First-principles data

According to r²SCAN, the (0 0 1) face of MoCrSi2 [P21] (slab thickness = 9.4 Å) has a surface energy of 2.3 J/m2.
At the GGA-PBE level, an ultrathin sheet of silicon phosphide (SiP) shows an electron affinity of 3.9 eV.
At the r2SCAN+SOC level, ThCd3 [P63/mmc] (remark: doubtful: it includes the strain energy of another functional's geometry) shows a formation energy of -0.2 eV/atom.
At the rigid-ion Morse (force field) level, ilmenite magnesium metastannate shows a volume of 11 Å³/atom.
According to GGA-PBE, the (1 0 1) face of KFe2As2 [I4/mmm] (slab thickness = 7.1 Å) (remark: doubtful: it includes the strain energy of another functional's geometry) has a surface energy of 0.8 J/m2.
At the GGA-PBE level, the (11-20) face of palladium(II) selenide (PdSe) [P63/mmc] (slab thickness = 3.9 Å) shows a density of states within about 0.2 eV of the Fermi level of 1.008 states/eV per atom.
At the GGA-PBE level, Ga(Si) in ordered Si0.5Ge0.5 [C2/c] (substituted fraction x = 1/16) shows a lattice constant a of 7.953 Å, a lattice constant b of 7.924 Å, a lattice constant c of 6.892 Å, a mean distance from the doped site to its 4 nearest neighbours of 2.446 Å and a change in volume per atom of 0.657 %.
According to PET-OMat-S (machine-learned potential), VCr2Ta3C6 [P3] has a shear modulus (Hill average) of 104.8 GPa, a Young's modulus (Hill average) of 280.1 GPa, a highest zone-centre vibration of the computed cell of 777.8 cm⁻¹, an energy of mixing from VTaC2 and CrTaC2 in the P-6 structure of -15.62 meV/atom, a Poisson's ratio (Hill average) of 0.337 and a longitudinal speed of sound in a polycrystal of 6.553 km/s.
According to GGA-PBE, ScNb3Re2 [Imm2] has a lattice constant a of 5.301 Å, a lattice constant b of 5.476 Å, a lattice constant c of 7.525 Å, a density of 10.58 g/cm³, a mean distance to the nearest neighbour of 2.803 Å and a mean distance from Nb to its 6 nearest neighbours of 2.831 Å.
According to r²SCAN, the (0001) face of CoNi2 [P-3m1] (slab thickness = 18.0 Å) (remark: doubtful: it includes the strain energy of another functional's geometry) has a surface energy of 1.9 J/m2.
According to GGA-PBE, As(Te) (site 3 of 4) in ordered W0.5Mo0.5Te2 [P-3m1] (substituted fraction x = 1/24) (remark: doubtful: it includes the strain energy of another functional's geometry) has a substitution energy of 0.6 eV.
At the GGA-PBE level, Ag substituting for In in PdIn [Pm-3m] (1 in 16) shows a density of states within about 0.4 eV of the Fermi level of 0.334 states/eV per atom.
According to PBE0@PBE, bismuth telluride (Bi2Te3) [R-3m] has a theoretical band gap of 1.0 eV. As measured, it has a band gap of 0.15 eV (0 K).
At the GGA-PBE level, the (0 0 1) face of rocksalt niobium carbide [Fm-3m] (slab thickness = 11.2 Å) shows a surface energy of 1.4 J/m2. As measured, NbC (Fm-3m) has a mean surface energy of 2.35 J/m².
According to GGA-PBEsol, Na3YIn2S6 [C2/m] (remark: doubtful) has a hole mass (harmonic mean over directions) of 1.461 m_e.
At the GGA-PBEsol level, the (11-20) surface of PbSiGe2 [R3m] (4.2 Å film) shows a theoretical band gap of 0.3 eV.
According to WC, LaSiGeNbO8 [I-4m2] (remark: doubtful: it includes the strain energy of another functional's geometry) has a formation energy of -2.6 eV/atom.
At the GGA-PBE level, Sc4AlInN6 [Cmmm] shows a volume of 11 Å³/atom.
According to DFT-LDA, Pb3Sn2S5 [C2/m] has a volume of 24 Å³/atom.
According to GGA-PBE, CdZnSeTe [P3m1] has a lattice constant a of 4.350 Å, a lattice constant c of 7.255 Å, a density of 5.368 g/cm³, a mean distance to the nearest neighbour of 2.638 Å and a shortest distance between two atoms of 2.606 Å.
At the PET-OMAD-S (machine-learned potential) level, Bi(Cu) in infinite-layer CaCuO2 (substituted fraction x = 1/8) shows a substitution energy of 0.6 eV.
According to GGA-PBE, the (0 1 0) face of Ta2VC3 [C2/c] (slab thickness = 13.9 Å) has a density of states within about 0.2 eV of the Fermi level of 0.411 states/eV per atom.
At the PBEsol+U level, ferroselite (iron diselenide) shows a theoretical widest gap near the Fermi level of 0.715 eV and a theoretical gap between filled and empty levels of 0.715 eV. In the lab, it shows a band gap of 1.0 eV (orthorhombic).
At the r²SCAN level, the (111) surface of CaCd3 [Pm-3m] (5.3 Å film) shows a theoretical band gap of 0.0 eV.